Simulation summary

Au1 Bi1 C2 Zr4 (P-6m2) by DFT (r2SCAN) => mean Bader basin volume (Zr) 13.9 Å³, mean Bader basin volume (Au) 27.2 Å³, mean Bader basin volume (C) 15.2 Å³, mean Bader basin volume (Bi) 29.7 Å³
intermetallic Pd8Ga2Al (C2/m) by DFT (r2SCAN) => mean Bader charge (Pd) -0.40 e, mean Bader charge (Ga) 0.70 e, mean Bader charge (Al) 1.82 e
Ba2SnBiSb (barium tin bismuth antimonide) (Pmmn) by r²SCAN+rVV10 => field gradient Vzz (Ba) 3.28 ×10²¹ V/m², field gradient's asymmetry (Ba) 0.54, quadrupole coupling size (Ba) 18.7 MHz, highest NQR line (Ba) 9.81 MHz, field gradient Vzz (Sn) -29.2 ×10²¹ V/m², field gradient's asymmetry (Sn) 0.34
RhV2S4 (rhodium vanadium sulfide) (C2/m) by DFT (r2SCAN) => elastic constant (C11) 180 GPa, elastic constant (C12) 60.4 GPa, elastic constant (C13) 49.7 GPa, elastic constant (C22) 159 GPa, elastic constant (C23) 54.4 GPa, elastic constant (C33) 187 GPa
Ag2Al13 (P-1) by DFT (r2SCAN) => elastic constant (C44) 37.8 GPa, elastic constant (C55) 33.0 GPa, elastic constant (C66) 35.0 GPa, elastic constant (C14) 3.6 GPa, elastic constant (C15) -0.3 GPa, elastic constant (C16) 0.2 GPa
C10H10BrClN2OS (P-1) by r²SCAN+rVV10 => volume 11.2 Å³/atom
intermetallic Y2CuZn4Al3 (P-4m2) by DFT (r2SCAN) => interband ε2 (0.5 eV) 68, interband ε2 (0.75 eV) 32, interband ε2 (1 eV) 20, interband ε2 (1.25 eV) 22, interband ε2 (1.5 eV) 16, interband ε2 (2 eV) 16
KZnUN3 (potassium zinc uranium nitride) (P21/m) by r²SCAN shifted to the HSE06 gap => refractive index at long wavelengths 2.41, electronic permittivity 5.80, refractive index at 589 nm 2.60, birefringence at long wavelengths 0.558, birefringence at 589 nm 0.713, onset of direct absorption at 1 per μm 2.67 eV
intermetallic MnPt5Cu2 (I4/mmm) by DFT (r2SCAN) => interband ε2 (0.5 eV) 106, interband ε2 (0.75 eV) 72, interband ε2 (1 eV) 58, interband ε2 (1.25 eV) 47, interband ε2 (1.5 eV) 35, interband ε2 (2 eV) 23
intermetallic Au2PdGa (P4/mmm) by DFT (r2SCAN) => states at the Fermi level 0.52 per eV per atom
Mo3 S2 Se2 (P1) by DFT (r2SCAN) => magnetic moment 0.00 μB/atom
Ge2 O8 Sc1 Ta1 (I-4m2) by DFT (r2SCAN) => nearest neighbours (Ge–O) 1.74 Å, nearest neighbours (Ta–O) 2.03 Å, nearest neighbours (Sc–O) 2.10 Å
Fr2VSe2S (C2/m) by r²SCAN+rVV10 => electron effective mass 5.90 m_e
RbSrVF6 (rubidium strontium vanadium fluoride) (Imma) by r²SCAN+U => magnetic moment 0.00 μB/atom
Sr3AgPtO6 (strontium silver platinum oxide) (R-3c) by hybrid DFT (HSE06) => calculated least direct gap 0.33 eV
intermetallic ScNbPd6 (P4/mmm) by DFT (r2SCAN) => elastic constant (C11) 276 GPa, elastic constant (C12) 145 GPa, elastic constant (C13) 140 GPa, elastic constant (C33) 274 GPa, elastic constant (C44) 106 GPa, elastic constant (C66) 111 GPa